First-principles data

Au8Sb (space group I4/mmm, #139) by DFT-r2SCAN => shear modulus 10.1 GPa, Young's modulus (Y) 29.7 GPa, Poisson ratio (ν) 0.46, density ρ 17.1 g/cc, bulk modulus −V(∂P/∂V) 135 GPa, A^U 0.55
Ba2CaGa2As4 (space group C2/m, #12) by r2SCAN+rVV10 => shear modulus 26.8 GPa, Young's modulus (Y) 67.4 GPa, Poisson ratio (ν) 0.26, density ρ 5.22 g/cc, bulk modulus −V(∂P/∂V) 45.9 GPa, A^U 0.25
La3ScSb5 (space group P63/mcm, #193) by r2SCAN+rVV10 => shear modulus 36.5 GPa, Young's modulus (Y) 91.9 GPa, Poisson ratio (ν) 0.26, density ρ 6.94 g/cc, bulk modulus −V(∂P/∂V) 63.5 GPa, A^U 0.07
RhPd3Pt2 (space group P4/mmm) by DFT-r2SCAN => shear modulus 72.5 GPa, Young's modulus (Y) 195 GPa, Poisson ratio (ν) 0.35, density ρ 15.1 g/cc, bulk modulus −V(∂P/∂V) 211 GPa, A^U 0.70
La2NiRhO6 (space group C2/m, #12) by r2SCAN+U => shear modulus 47.6 GPa, Young's modulus (Y) 131 GPa, Poisson ratio (ν) 0.37, density ρ 7.27 g/cc, bulk modulus −V(∂P/∂V) 170 GPa, A^U 2.7
Sr2CaBiP (space group P4/mmm, #123) by r2SCAN+rVV10 => shear modulus 26.5 GPa, Young's modulus (Y) 63.9 GPa, Poisson ratio (ν) 0.21, density ρ 4.26 g/cc, bulk modulus −V(∂P/∂V) 36.2 GPa, A^U 1.0
Mg2AgGa2Al2 (space group C2/m, #12) by DFT-r2SCAN => shear modulus 13.5 GPa, Young's modulus (Y) 37.6 GPa, Poisson ratio (ν) 0.39, density ρ 4.32 g/cc, bulk modulus −V(∂P/∂V) 50.6 GPa, A^U 5.7
Ba3NiGe2O8 (space group P-3m1) by r2SCAN+U => shear modulus 51.2 GPa, Young's modulus (Y) 131 GPa, Poisson ratio (ν) 0.28, density ρ 5.93 g/cc, bulk modulus −V(∂P/∂V) 97.5 GPa, A^U 0.55
NiZn6 (space group Cmcm, #63) by DFT-r2SCAN => shear modulus 43.7 GPa, Young's modulus (Y) 115 GPa, Poisson ratio (ν) 0.31, density ρ 7.72 g/cc, bulk modulus −V(∂P/∂V) 100 GPa, A^U 0.49
CuSiAsS (space group R3m, #160) by DFT-r2SCAN => shear modulus 45.4 GPa, Young's modulus (Y) 116 GPa, Poisson ratio (ν) 0.27, density ρ 4.34 g/cc, bulk modulus −V(∂P/∂V) 84.5 GPa, A^U 0.56
FeNi12Ga3 (space group P4/mmm, #123) by DFT-r2SCAN => shear modulus 97.5 GPa, Young's modulus (Y) 253 GPa, Poisson ratio (ν) 0.29, density ρ 9.13 g/cc, bulk modulus −V(∂P/∂V) 205 GPa, A^U 0.96
Sc3Pt2Si4 (space group C2/m) by DFT-r2SCAN => shear modulus 65.2 GPa, Young's modulus (Y) 168 GPa, Poisson ratio (ν) 0.29, density ρ 7.00 g/cc, bulk modulus −V(∂P/∂V) 128 GPa, A^U 0.43
Sr4SbPO (space group I4mm, #107) by r2SCAN+rVV10 => shear modulus 31.7 GPa, Young's modulus (Y) 77.9 GPa, Poisson ratio (ν) 0.23, density ρ 4.33 g/cc, bulk modulus −V(∂P/∂V) 47.8 GPa, A^U 0.06
SrOs2P2 (space group I4/mmm, #139) by DFT-r2SCAN => shear modulus 52.1 GPa, Young's modulus (Y) 134 GPa, Poisson ratio (ν) 0.28, density ρ 9.41 g/cc, bulk modulus −V(∂P/∂V) 86.6 GPa, A^U 2.8
HfZr5N5 (space group C2/m, #12) by DFT-r2SCAN => shear modulus 123 GPa, Young's modulus (Y) 315 GPa, Poisson ratio (ν) 0.28, density ρ 8.13 g/cc, bulk modulus −V(∂P/∂V) 233 GPa, A^U 0.05
KCoAu3(CN)6 (space group P312, #149) by DFT-r2SCAN => shear modulus 11.5 GPa, Young's modulus (Y) 31.1 GPa, Poisson ratio (ν) 0.35, density ρ 4.50 g/cc, bulk modulus −V(∂P/∂V) 18.0 GPa, A^U 12; vs experiment: density 4.48 g/cm³ (trigonal, single crystal, measured density)
BiCo2GaS6 (space group P21/m, #11) by DFT-r2SCAN => shear modulus 38.1 GPa, Young's modulus (Y) 94.8 GPa, Poisson ratio (ν) 0.24, density ρ 5.24 g/cc, bulk modulus −V(∂P/∂V) 59.1 GPa, A^U 0.84
AgZn2GaO4 (space group I-42m) by DFT-r2SCAN => shear modulus 27.8 GPa, Young's modulus (Y) 78.1 GPa, Poisson ratio (ν) 0.40, density ρ 6.15 g/cc, bulk modulus −V(∂P/∂V) 133 GPa, A^U 1.2
C7H5AgN2 (space group P21/c) by r2SCAN+rVV10 => shear modulus 8.6 GPa, Young's modulus (Y) 22.9 GPa, Poisson ratio (ν) 0.33, density ρ 2.52 g/cc, bulk modulus −V(∂P/∂V) 16.7 GPa, A^U 12
Eu3Ni6Si2 (space group Im-3m, #229) by DFT-r2SCAN => shear modulus 53.0 GPa, Young's modulus (Y) 135 GPa, Poisson ratio (ν) 0.27, density ρ 8.30 g/cc, bulk modulus −V(∂P/∂V) 97.3 GPa, A^U 0.52
BiAlBr6 (space group P-1, #2) by r2SCAN+rVV10 => shear modulus 6.5 GPa, Young's modulus (Y) 16.8 GPa, Poisson ratio (ν) 0.28, density ρ 4.57 g/cc, bulk modulus −V(∂P/∂V) 12.5 GPa, A^U 1.1
SrLaY2Co (space group P4/mmm, #123) by DFT-r2SCAN => shear modulus 22.8 GPa, Young's modulus (Y) 56.4 GPa, Poisson ratio (ν) 0.24, density ρ 4.61 g/cc, bulk modulus −V(∂P/∂V) 35.6 GPa, A^U 0.08
CaPdCu2Si (space group Imm2, #44) by DFT-r2SCAN => shear modulus 32.0 GPa, Young's modulus (Y) 86.5 GPa, Poisson ratio (ν) 0.35, density ρ 6.02 g/cc, bulk modulus −V(∂P/∂V) 95.1 GPa, A^U 0.95
ScMn4Al8 (space group I4/mmm, #139) by DFT-r2SCAN => shear modulus 84.5 GPa, Young's modulus (Y) 197 GPa, Poisson ratio (ν) 0.17, density ρ 4.10 g/cc, bulk modulus −V(∂P/∂V) 98.5 GPa, A^U 0.10
NiRh4Pt4 (space group I4/mmm, #139) by DFT-r2SCAN => shear modulus 113 GPa, Young's modulus (Y) 296 GPa, Poisson ratio (ν) 0.30, density ρ 16.2 g/cc, bulk modulus −V(∂P/∂V) 251 GPa, A^U 0.28
MgNiSiO4 olivine by r2SCAN+U => shear modulus 79.3 GPa, Young's modulus (Y) 201 GPa, Poisson ratio (ν) 0.27, density ρ 4.04 g/cc, bulk modulus −V(∂P/∂V) 141 GPa, A^U 0.17
Cs3MnI5 (space group I4/mcm) by r2SCAN+U+rVV10 => shear modulus 6.8 GPa, Young's modulus (Y) 17.1 GPa, Poisson ratio (ν) 0.25, density ρ 4.34 g/cc, bulk modulus −V(∂P/∂V) 11.4 GPa, A^U 0.90
Cu3Mo2O10 (space group P21/c) by DFT-r2SCAN => shear modulus 26.1 GPa, Young's modulus (Y) 63.0 GPa, Poisson ratio (ν) 0.21, density ρ 4.36 g/cc, bulk modulus −V(∂P/∂V) 31.9 GPa, A^U 1.6
Nb5O9 (space group P-1) by DFT-r2SCAN => shear modulus 76.9 GPa, Young's modulus (Y) 204 GPa, Poisson ratio (ν) 0.32, density ρ 6.09 g/cc, bulk modulus −V(∂P/∂V) 189 GPa, A^U 0.89
La6BiTe5 (space group C2/m) by r2SCAN+rVV10 => shear modulus 26.8 GPa, Young's modulus (Y) 69.8 GPa, Poisson ratio (ν) 0.30, density ρ 6.81 g/cc, bulk modulus −V(∂P/∂V) 59.4 GPa, A^U 4.5
YMo2Si2C (space group P4/mmm) by DFT-r2SCAN => shear modulus 89.0 GPa, Young's modulus (Y) 230 GPa, Poisson ratio (ν) 0.29, density ρ 6.21 g/cc, bulk modulus −V(∂P/∂V) 184 GPa, A^U 0.82
CaPt2AuO6 (space group Cmmm, #65) by DFT-r2SCAN => shear modulus 53.3 GPa, Young's modulus (Y) 146 GPa, Poisson ratio (ν) 0.37, density ρ 9.75 g/cc, bulk modulus −V(∂P/∂V) 191 GPa, A^U 0.67